DFT results

Crystal & Space group & Functional & Remark & Energy of mixing ΔE$_{mix}$ (reference states: CaZnO$_2$ and CaZnS$_2$, both in space group Pmmn) [meV atom⁻¹] \\
\hline
ZnCaSO & Pmm2, no. 25 & MACE-MPA-0 (machine-learned potential) & doubtful: the cell and its end members may not have kept one structure & 166.1 \\